First-principles data

CuSc$_3$O in Cmcm, orthorhombic by DFT-r2SCAN → Δa/a (%) per 1% ΔV/V 0.29, percentage b-axis strain at 1% volumetric strain 0.40, Δc/c$_0$ in percent at a ΔV/V$_0$ of 1% 0.31
Ni$_2$LiP$_3$O$_{10}$ in P2$_1$/m, monoclinic, at 300 K by r²SCAN+U → 50% quantile of the κ$_L$-weighted phonon frequency distribution 72 1/cm, 90% quantile of the κ$_L$-weighted phonon frequency distribution 163 1/cm